LaYSc2Cu4O8 in C2/m | BEEF-vdW (remark: doubtful: it includes the strain energy of another functional's geometry) | formation energy referenced to the P3̄m1 phases of YScCu₂O₄ and LaScCu₂O₄ 1.350 meV/atom